Simulation summary

clean (100)-oriented tungsten surface, one impact of a neutral 15 eV He atom, incident along the normal, on a line that passes 1.36 Å from W at the top and 1.23 Å from W 1.5 Å below the top, slab at 0 K by r2SCAN molecular dynamics (remark: one trajectory, not a mean) -> greatest depth of the He (below the host's highest atom, negative above it) 0.84 Å, closest approach of the projectile to any W atom 1.22 Å, greatest recoil energy of any of the slab's W atoms 0.64 eV